At the HSE06 level, a neutral Ni vacancy (site 4 of 4) in monoclinic Sc3Ni7P4 (space group C2/m) (28-atom cell, from the pure elements) (remark: doubtful: it includes the strain energy of another functional's geometry) shows a defect formation energy of 1.34 eV.

At the OFR2 level, the (0001) surface of Ni2AuSn2Sb2 (space group R-3m) (8.8 Å film) (remark: doubtful: it includes the strain energy of another functional's geometry) shows a surface energy per unit area of 0.61 J m⁻².

According to N12, Bi incorporated on the Ge sublattice in a sheet of AlGeTe3 (1 in 4) has a WF of 4.91 eV.

According to r2SCAN, a (110) slab of tetragonal MgZrPd2 (space group P4/mmm) (4.5 Å film) has a D(E) averaged from about 0.2 eV below to about 0.2 eV above EF of 0.551 states/eV per atom.

At the MACE-MPA-0 (machine-learned potential) level, tetragonal Sr2Pt4NiGe3 (space group P-4m2) shows a GH of 16.57 GPa, a Young's modulus (Voigt–Reuss–Hill average) of 47.02 GPa, a single-crystal elastic constant C11 of 132.0 GPa, a single-crystal elastic constant C12 of 55.60 GPa, a single-crystal elastic constant C13 of 93.49 GPa and a single-crystal elastic constant C33 of 147.1 GPa.

According to PBEsol, a (10-10) slab of trigonal V4In2CN (space group P-3m1) (5.2 Å film) has a D(E) averaged from about 0.2 eV below to about 0.2 eV above EF of 0.892 states/eV per atom, a spin polarisation near the Fermi level of 12.45 % and a max. atomic spin moment ms of 1.055 Bohr magnetons.

At the r2SCAN+D3(BJ) level, As incorporated on the Se sublattice (next to 2 Pt and 1 Zr) in monoclinic HfZr2PtSe8 (space group P2/m) (1 in 16) shows a net μ_spin per cell of 0.926 Bohr magnetons and a max. atomic spin moment ms of 0.245 Bohr magnetons.

According to PBEsol, tetragonal Na2CdGeO4 (space group I-4) has a calculated minimum vertical band gap of 2.350 eV.

At the PBEsol level, a (010) slab of monoclinic ordered Zr0.5Ti0.5N (space group C2/m) (7.8 Å film) shows a D(E) averaged from about 0.2 eV below to about 0.2 eV above EF of 0.547 states/eV per atom.

At the HSE06 level, Ba4Cu4TeSSe4 (space group P-1) shows a density of 5.770 g/cc, a mean NN distance of 2.665 Å, a cell length a of 6.660 Å, a unit-cell parameter b of 7.398 Å, a c lattice constant of 8.615 Å and a mean interatomic distance between sulfur and its 2 nearest neighbouring atoms of 2.391 Å.

According to PBEsol, CsCl-type neptunium monoarsenide (space group Pm-3m) has a cell length a of 3.439 Å.

At the GAM level, a (101) slab of tetragonal BaNiAuP (space group P4/nmm) (3.7 Å film) shows an ionization energy of 4.21 eV.